Computed values

Within r²SCAN, substitutional Sb on the Sn site (Sb_Sn) in AuCaLaSn (F-43m, #216) (substituted fraction x = 1/8) (remark: doubtful) is found to have a ΔE_sub of -0.8 eV. A neutral In-on-Ni antisite (site 1 of 2) in Co3Ni3In2 (Amm2) (32-atom cell) was studied in r²SCAN, where its mean radial displacement of the defect's first coordination shell (positive outward) equals 0.074 Å and its maximum change in position of a host atom equals 0.183 Å. AlCrIn2O6 (R3, #146) was studied in GGA-PBEsol, where its a-axis lattice constant equals 5.198 Å and its c-axis lattice parameter equals 13.49 Å. A neutral Cu interstitial in zinc-blende TiC (F-43m) (54-atom cell) was studied in r²SCAN, where its calculated energy of the lowest unoccupied state relative to the highest occupied state equals 0.000 eV. Within HSE, HfZr11Al12 (Imm2) is found to have a density of states within about 0.4 eV of the Fermi energy of 0.525 states/eV per atom. Within PBEsol+DMFT, FeNi2Pt (I4/mmm, #139) is found to have a largest persistent d-electron local moment in the paramagnet of 2.552 Bohr magnetons and a maximum short-time (τ = 0) d-shell moment of 2.780 Bohr magnetons. the BeCN2 (100) surface (I-4m2, #119) (11.8 Å thick film) was studied in r²SCAN+rVV10, where its calculated lowest direct band-gap energy E_dir equals 4.573 eV. Within r²SCAN, C5Mo4SiW2 (P3m1, #156) is found to have a density of states within about 0.4 eV of the Fermi energy of 0.321 states/eV per atom. Within PET-MAD-S 1.6 (machine-learned potential), TiWN (I41md) is found to have a formation energy from the elements of -0.9 eV per atom. the CoPPd (100) surface (P4/nmm, #129) (8.9 Å thick film) was studied in r²SCAN, where its density of states within about 0.2 eV of the Fermi energy equals 0.506 states/eV per atom. the BiInMg2 (100) surface (Pmmn, #59) (10.5 Å thick film) was studied in LDA, where its electron work function equals 3.6 eV. Within HSE, the (010) surface of Hg2Zn2STe3 (Cm) (4.3 Å film) is found to have a calculated lowest direct band-gap energy E_dir of 2.859 eV. the F4Fr2Mg (100) surface (I4/mmm, #139) (4.2 Å thick film) was studied in HISS, where its calculated lowest direct band-gap energy E_dir equals 7.558 eV. A freestanding sheet of TlF (thallium fluoride) (Pbcm, #57) (2L) was studied in LDA, where its E_vac − E_VBM equals 5.9 eV. Within HSE, the BiO6Pb2Ru (001) surface (P21/c, #14) (12.5 Å thick film) (remark: not the ground state) is found to have a net spin moment of 0.3 μ_B/atom. Substitutional Cu on the Rh site (Cu_Rh) in BiInRh (F-43m, #216) (substituted fraction x = 1/8) was studied in LDA (remark: doubtful: it includes the strain energy of another functional's geometry), where its ΔE_sub equals 0.9 eV. Within GGA-PBEsol, a neutral Ga-on-Sb antisite defect (Ga_Sb) (site 3 of 3) in AlAs4Ga6Sb3 (P1, #1) (28-atom simulation cell, with respect to the elemental phases) (remark: doubtful) is found to have a formation enthalpy of 1.1 eV. Zr3Ti2S10 (P-1) was studied in MS-B86bl, where its calculated width of the largest electronic gap close to E_F equals 0.663 eV and its calculated energy of the lowest unoccupied state relative to the highest occupied state equals 0.663 eV. the FrHgLiSe2 (100) surface (I-4m2, #119) (8.8 Å thick film) was studied in HSE03, where its calculated lowest direct band-gap energy E_dir equals 2.057 eV. Within r²SCAN+SOC, the Bi2GaIn8 (010) surface (Immm, #71) (8.0 Å thick film) is found to have a surface energy of 0.3 J/m^2. S substituting for P in rock-salt ScP (Fm-3m) (1 in 27) was studied in HSE, where its density of states within about 0.4 eV of the Fermi energy equals 0.087 states/eV per atom. Within mBEEF, a (110) film of Co4Ni (about 8 Å thick ({210} on the underlying cubic axes), with Ru for the outermost Co) is found to have an electron work function of 4.3 eV. A neutral Se interstitial in Pb8S5Se3 (P-1) (32-atom cell, from the pure elements) was studied in SOGGA11 (remark: doubtful: it includes the strain energy of another functional's geometry), where its formation enthalpy equals 2.0 eV. Within r²SCAN+rVV10, the MnRu2Ta3 (110) surface (P4/mmm, #123) (8.6 Å thick film) is found to have an electron work function of 4.7 eV.